gas-phase proton-transfer reaction Sc(OH)Br2 + H2O → Sc(OH)2Br + HBr; ωB97X-D3(BJ); R_Sc–Br (reacting bond in reactant 1): 2.44 angstrom; Mayer bond order in reactant 1 of the Sc–Br bond involved in the reaction: 1.02; q_Hirshfeld(Sc) in the first reactant: 0.69 e; d(H–O) of the reacting bond in the second reactant: 0.96 angstrom; H–O Mayer bond order in the second reactant (reacting bond): 1.00